Simulation summary

graphitic BC<sub>3</sub> (P6<sub>3</sub>/mmc, hexagonal) by r²SCAN+rVV10 → formation energy 0.2 eV/atom
Mn<sub>3</sub>Ba<sub>2</sub>As<sub>4</sub> (Cmmm, orthorhombic) by r²SCAN → calculated density 5.54 g cm⁻³, E<sub>hull</sub> (compound itself excluded from the hull) 13 meV per atom, cohesive energy per atom 3.78 eV/atom
LaNiGa2 (Cmcm) by r²SCAN+rVV10 → net magnetic moment μ 0.0 μ_B/atom
Pd<sub>5</sub>Cl<sub>14</sub> (P-1, triclinic) by HSE → calculated minimum direct band gap 1.64 eV